- Al2InGa3Sb6 in P31m, +2.4% biaxial strain in the (0001) plane, other dimensions held: MACE-MPA-0 (machine-learned potential) energy relative to the unstrained structure 12.34 meV per atom, average in-plane stress (tensile positive) 2.532 GPa
- CuCo2Ge2 in Pmma, +0.8% biaxial strain in the (100) plane: MACE-MPA-0 (machine-learned potential) energy relative to the unstrained structure 1.556 meV per atom, average in-plane stress (tensile positive) 2.387 GPa